Calculated properties

Crystal, Symmetry, System, Theory, Remark, Surface formation energy [J/m2]
lithium palladium telluride LiPdTe, "F-43m, cubic", "(111) surface plane, same orientation, cut at a different position", r2SCAN, -, 0.7
Cd5TeSe4, P3m1, (10-11) surface, r²SCAN+rVV10, perhaps lowered by a distortion, 0.5
Tl2TiO3, Pnma, (001) surface, r2SCAN, perhaps lowered by a distortion, 0.3
Cu2HgSiTe2Se2, "C2, monoclinic", (100) surface plane, r2SCAN, may be polar, 0.6
Ba2CoMoO6, Fm-3m, (111) surface, r2SCAN, may be polar, 1.4
sodium scandium molybdenum oxide Na9ScMo6O24, "R-3, rhombohedral", (11-20) surface plane, r2SCAN, perhaps lowered by a distortion, 0.4
barium aluminum sulfide BaAl4S7, "Pmn2_1, orthorhombic", (210) surface plane, r2SCAN, -, 0.6
MnGeI4, "C2/m, monoclinic", (201) surface plane, r²SCAN+rVV10, -, 0.2